α-KBH4(0 0 1) slab (space group F-43m), 10.0 Å thick film / PBEsol+D3(BJ) / ionization potential: 6.67 eV
wolframite-type ScTaO4(0 1 0) slab, 17.0 Å thick film / r2SCAN meta-GGA / calculated minimum direct band gap: 4.576 eV
2H-WSSe, two-dimensional (2D) nanosheet, 1 monolayer / r2SCAN meta-GGA (remark: doubtful) / ionization potential: 5.98 eV
AuCu3-type YIn3 (space group Pm-3m), (111) surface, 10.5 Å film / r2SCAN meta-GGA / work function φ: 4.03 eV
NbReSi(10-10) slab (space group P-62m), 17.8 Å thick film / DFT (PBE) / work function φ: 4.44 eV
Janus PtSSe (space group P3m1), Cl substituting for S, 25% Cl / PBE+D3(BJ) / D(E) averaged from about 0.4 eV below to about 0.4 eV above E_F: 0.323 states/eV per atom
rhombohedral BiFeO3, neutral v_O, simulation box of 40 atoms / r2SCAN meta-GGA / average outward displacement of the defect's nearest neighbors: -0.025 angstrom / largest displacement of a host atom: 0.322 angstrom
Cu4SbAs (space group P4mm), Ge substituting for As, under +2.25% of biaxial strain in the (001) plane, 1 in 4 / DFT (PBE) / a: 4.022 angstrom / c-axis length: 5.928 angstrom / average distance from the dopant site to its 9 nearest neighbors: 2.697 angstrom / per-atom volume change ΔV/V_0: -0.029 %
InGa2Al3As6 (space group Cm) / DFT (PBEsol) / average distance from As to its 4 nearest neighbors: 2.485 angstrom
CoTe2 (space group Pnnm) / r2SCAN meta-GGA / D(E) averaged from about 0.2 eV below to about 0.2 eV above E_F: 0.893 states/eV per atom
SiPb (space group P63mc), In substituting for Pb, 1 in 18 / revTPSS (remark: doubtful: it includes the strain energy of another functional's geometry) / substitution energy E_sub: -0.43 eV
SrNi2Ge2 (space group I4/mmm), (100) surface, 4.1 Å film / vdW-DF-C09 / work function φ: 3.43 eV
Fe2NiSe3 (space group P21/m) / rev-vdW-DF2 (remark: doubtful) / magnetization M: 0.08 Bohr magnetons per atom
Ba2PdO3(1 0 0) slab (space group Immm), 5.8 Å thick film / DFT (PBEsol) / work function φ: 1.80 eV
IrPtGe2(0 1 0) slab (space group Pmc21), 12.6 Å thick film / DFT (PBE) / work function φ: 4.73 eV
Bi3SbTe6 (space group P1), neutral v_Te (site 2 of 6), simulation box of 30 atoms / r²SCAN+D3(BJ) / average outward displacement of the defect's nearest neighbors: -0.116 angstrom / largest displacement of a host atom: 0.529 angstrom
AlN (space group Fm-3m), Si_Al, 1 out of 27 / DFT-LDA (remark: doubtful: it includes the strain energy of another functional's geometry) / substitution energy E_sub: 4.38 eV
alpha-quartz GeO2 / SevenNet-0 (machine-learned potential) / formation energy from the elements: -1.67 eV/atom [experiment: formation enthalpy = -551 kJ/mol (hexagonal, 298 K)]
ReSb4 (space group P-1) / DFT (PBEsol) / a: 6.340 angstrom / unit-cell parameter b: 7.052 angstrom / c-axis length: 7.099 angstrom / D_calc: 8.590 g/cm3 / mean nearest-neighbour (NN) spacing: 2.647 angstrom / average distance from Re to its 6 nearest neighbors: 2.662 angstrom
ordered AlP0.75Sb0.25 (space group P1), Si_P (site 2 of 3), 1 out of 12 / DFT-LDA (remark: doubtful: it includes the strain energy of another functional's geometry) / substitution energy E_sub: 2.16 eV
GaP(1 1 0) slab, 9.6 Å thick film / PBEsol+D3 / surface formation energy: 1.05 J/m^2 [experiment: surface energy = 1.9 J/m² (zinc-blende, (110) face)]
ordered Ge0.25Si0.75(1 0 0) slab (space group C2), 10.1-Å-thick slab passivated with hydrogen / DFT (PBEsol) / ionization potential: 4.18 eV
ordered Ge0.25Si0.75O2 (space group C2/m), neutral v_O (site 1 of 3), 36-atom simulation cell, with respect to the elemental phases / DFT (PBE) / E_f: 4.94 eV
Y2ScAlO6 (space group R3) / DFT (PBE) / harmonic average of the effective mass of holes over crystal directions: 1.143 m_0